DFT results

crystal & space group & system & method & remark & result \\
\hline
an isolated pair of neutral C and Zr atoms & - & lowest electronic state found, spin-unrestricted & scalar-relativistic LDA & unlike r2SCAN's & 2M_S at R = 0.35 Å 2; 2M_S at R = 0.5 Å 2; 2M_S at R = 0.6 Å 2; 2M_S at R = 1 Å 0.00 \\
HfCl$_2$(NH$_2$)$_2$⁺ → HfCl(NH$_2$)$_2$⁺ + Cl (gas phase) & - & - & ωB97M-V//ωB97X-D3(BJ) & not checked against measurements & E$_{diss}$ at 0 K 2.59 eV \\
Ni$_2$Si & Pnma, no. 62 & Ni–Si vacancy pair & RPBE & not checked against measurements & association energy (Si vacancy and Ni vacancy, positive means attraction) 0.07 eV \\
otherwise H-covered Si(001)-2×1, strained by +3.0% in its plane & - & reaction Cl* + H* → HCl(g) (recombinative desorption; both atoms leave one Si atom) with both atoms from the first of two neighbouring top atoms that aren't dimerised (SiH-Cl and SiH-H), 2.51 nm² cell & RPBE//r²SCAN+rVV10 & not checked against measurements & reaction energy including product desorption 1.97 eV; reaction energy ΔE before by-product desorption, products adsorbed 1.94 eV; desorption energy E$_{des}$ (gaseous product) 0.03 eV \\
clean Cu(111) & - & reaction Hf(OtBu)4 → C16H35HfO4* + H* (by C-H scission; Hf(OtBu)4 = tetrakis(tert-butoxo)hafnium) at a full inhibitor layer of aniline (bound by aniline → C6H6N* + ½ H2; 5.4 per nm²), less one molecule per cell,, 1.48 nm² cell & rev-vdW-DF2//r²SCAN+rVV10 & not checked against measurements & transition-state energy relative to the separated reactants 2.65 eV; energy barrier with respect to the adsorbed state 3.38 eV; E$_{TS}$(inhibited) − E$_{TS}$(uninhibited), each at its best site 2.19 eV; reaction energy to the adsorbed products, relative to the separated reactants 2.25 eV \\
octafluorocyclobutane adsorbed on a free monolayer of WSe2 & - & coverage 0.66 per nm², intact & HSE06-D3//r²SCAN+rVV10 & not checked against measurements & adsorption energy, negative when adsorption is favourable -0.36 eV \\
low-density a-InGaZnO$_4$ model with ρ = 5.53 g·cm⁻³ & - & Ga atom (bonded to 4 O at 1.81 to 1.88 Å) (the higher in coupling of 2 such), defect-free, quenched sample 8 & HSE06 on r²SCAN geometries & such values missed their lab check; a learned potential made the glass & C_Q(⁷¹Ga) 19.6 MHz \\
substitutional Mg on the Al site at the Σ3 (112)[1-10] symmetric tilt grain boundary of CsCl-type NiAl & - & one solute atom per 0.80 nm² & PBEsol & not checked against measurements & ΔE$_{seg}$ for the lowest-energy segregation site, bulk NiAl substitutional reference (negative = attractive) -0.10 eV \\
C5H5 adsorbed on the N/Ti-terminated TiN(100) surface & - & 1.07 nm² cell & rev-vdW-DF2 & - & work function for an areal density of 0.9 adsorbates per nm² 3.63 eV; layer-averaged Bader charge of the adsorbates at a surface density of 0.9 nm⁻² -0.58 e; work function for an areal density of 1.9 adsorbates per nm² 3.99 eV; layer-averaged Bader charge of the adsorbates at a surface density of 1.9 nm⁻² -0.56 e; work function for an areal density of 2.8 adsorbates per nm² 4.28 eV; layer-averaged Bader charge of the adsorbates at a surface density of 2.8 nm⁻² -0.55 e \\
uptake of one C$_2$H$_4$O$_3$ molecule by [WO$_2$(OH)$_2$(H$_2$O)$_2$](aq) to produce [WO(C$_2$H$_2$O$_3$)(OH)$_2$(H$_2$O)](aq) with loss of 2 H$_2$O & - & ligand, in any protonation state: glycolate & r²SCAN-D4/SMD//B3LYP-D4 with 12 explicit outer waters & not checked against measurements, and ωB97M-V/SMD's mean absolute error on binding constants is 1.8 log units & log K at 25 °C 7.2 \\
freestanding HfO$_2$ membrane with (111) faces and 5 cation layers, derived from the polar oIII polymorph (Pca2_1) & - & polar axis c, with 3 NH3 taken up on each face per 45 Å² cell & r²SCAN+rVV10 & not checked against measurements & polar displacement ratio u$_{mid}$/u$_{bulk}$ (mid-film component along u$_{bulk}$) 80 %; in-plane cation–anion polar displacement magnitude δ$_∥$ at the film center 0.232 Å; relative cation–anion displacement at the centre of the film (positive for cations shifted towards the positive surface) 0.074 Å \\
a free-standing (001) film of 6 cation layers cut from θ (C2/m) Al2O3 & - & indexed on a 11.8 × 2.9 × 5.6 Å cell, at +2% biaxial strain, bare & r²SCAN+rVV10 & not checked against measurements & surface energy γ (mean of both faces, relative to the equally strained crystal) 2.10 J/m²; energy relative to the bulk α (corundum, R-3c) phase without strain 490.5 meV per cation; energy of the equally strained crystal that it was cut from relative to the bulk α (corundum, R-3c) phase without strain 102.0 meV per cation; absolute value of the vacuum-level discontinuity across the film 0.00 eV \\
niobium–tantalum neutral-atom pair in isolation & - & lowest electronic state found, relative to the separate atoms & scalar-relativistic Hartree-Fock & not checked against measurements & interatomic potential energy U(r) at r = 0.8 Å 602.0 eV; interatomic potential energy U(r) at r = 0.9 Å 361.1 eV; interatomic potential energy U(r) at r = 1 Å 218.7 eV \\
aqueous cleavage of the Si-O bond of Si(OSi(OH)3)2F-OSi(OH)3 (a cluster model of SiO2) by water & - & 3 further explicit waters, in pure water, an alternative to the lowest path found, associative path & ωB97M-V/C-PCM//B3LYP-D4 & this method missed its lab check & ΔG‡(25 °C, largest rise from reactants or any earlier minimum) 71.4 kJ mol⁻¹ \\
manganese–lead neutral-atom pair in isolation & - & lowest electronic state found, relative to the separate atoms & scalar-relativistic r²SCAN & not checked against measurements; lacks spin-orbit coupling, which matters here & interatomic potential energy U(r) at r = 1.6 Å 15.57 eV; interatomic potential energy U(r) at r = 1.8 Å 5.785 eV; interatomic potential energy U(r) at r = 2 Å 1.236 eV; interatomic potential energy U(r) at r = 2.2 Å -0.790 eV; interatomic potential energy U(r) at r = 2.4 Å -1.594 eV \\
adsorbed CH$_3$NC(CH$_3$)NC on Ru(0001) & - & - & optB88-vdW//rev-vdW-DF2 & the same calculation in rev-vdW-DF2 missed its lab check & ΔE$_{form}$ with CH$_4$, NH$_3$ and H$_2$ gases as the energy reference 3.65 eV \\